crystalline V on amorphous ZrO2 with 4.5 O/nm² between them | r²SCAN (remark: a learned potential made the glass) | work function of the separated electrode: 4.851 eV | unrelaxed work of separation: 3.739 J/m2
crystalline NbScC2–amorphous hafnium oxide interface, with 2 O/nm² at the interface | r²SCAN (remark: a learned potential made the glass) | work function of the separated electrode: 4.582 eV | unrelaxed work of separation: 3.920 J/m2
crystalline platinum–amorphous alumina interface, with 2 O/nm² at the interface | r²SCAN (remark: a learned potential made the glass) | work function of the separated electrode: 5.984 eV | unrelaxed work of separation: 1.211 J/m2
crystalline HfAlC2–amorphous hafnium oxide interface, with 7 O/nm² at the interface | r²SCAN (remark: a learned potential made the glass) | work function of the separated electrode: 5.650 eV
crystalline MoW–amorphous alumina interface, with 7 O/nm² at the interface | r²SCAN (remark: a learned potential made the glass) | work function of the separated electrode: 5.412 eV | unrelaxed work of separation: 1.699 J/m2
crystalline Zr3ScC4–amorphous hafnium oxide interface | r²SCAN (remark: a learned potential made the glass) | work function of the separated electrode: 4.451 eV | unrelaxed work of separation: 3.505 J/m2
crystalline Pt3Ir–amorphous alumina interface, with 2 O/nm² at the interface | r²SCAN (remark: a learned potential made the glass) | work function of the separated electrode: 6.091 eV | unrelaxed work of separation: 1.574 J/m2
crystalline Ru3Tc on amorphous ZrO2 with 7 O/nm² between them | r²SCAN (remark: a learned potential made the glass) | work function of the separated electrode: 6.101 eV | unrelaxed work of separation: 1.832 J/m2
crystalline lutetium–amorphous zirconia interface, with 2 O/nm² at the interface | r²SCAN (remark: a learned potential made the glass) | work function of the separated electrode: 3.170 eV | unrelaxed work of separation: 6.038 J/m2
Bi3Ir on amorphous Al2O3 | r²SCAN (remark: a learned potential made the glass) | work function of the separated electrode: 3.989 eV | unrelaxed work of separation: 0.177 J/m2
crystalline Nb3Hf–amorphous zirconia interface, with 7 O/nm² at the interface | r²SCAN (remark: a learned potential made the glass) | work function of the separated electrode: 4.274 eV | unrelaxed work of separation: 2.568 J/m2
crystalline Hf3TiC4 on amorphous ZrO2 with 2 O/nm² between them | r²SCAN (remark: a learned potential made the glass) | work function of the separated electrode: 4.677 eV | unrelaxed work of separation: 4.606 J/m2
largely disordered Cd3Ni–amorphous zirconia interface, with 4.5 O/nm² at the interface | r²SCAN (remark: a learned potential made the glass) | work function of the separated electrode: 5.027 eV
crystalline Ni3Ta–amorphous zirconia interface, with 2 O/nm² at the interface | r²SCAN (remark: a learned potential made the glass) | work function of the separated electrode: 4.941 eV | unrelaxed work of separation: 3.420 J/m2
Os3Pd–amorphous zirconia interface | r²SCAN (remark: a learned potential made the glass) | work function of the separated electrode: 4.636 eV | unrelaxed work of separation: 1.674 J/m2
crystalline Ti3WC4–amorphous hafnium silicate interface, with 4.5 O/nm² at the interface | r²SCAN (remark: a learned potential made the glass) | work function of the separated electrode: 4.760 eV